Computed values

Bi5Sb3 in R3m (+0.8% uniaxial strain along [11-20]) was studied in r2SCAN+D4, where its volume equals 34.3 Å3/atom.